r²SCAN+rVV10 gives WF6 adsorbed on α-cristobalite SiO2(101) with 4.9 OCH3 per nm² (coverage 0.61 per nm², intact) (remark: not checked against measurements) an adsorption energy (negative if bound) of -0.37 eV.
DFT (r2SCAN) gives an In atom (bonded to 6 O at 2.12 to 2.28 Å) in In2O3 (amorphous) (non-defective cell, melt-quench realization 7) (remark: such values missed their lab check, which had only other elements; a learned potential made the glass) a quadrupole coupling C_Q of ¹¹⁵In of 199 MHz and a field-gradient asymmetry η of 0.61.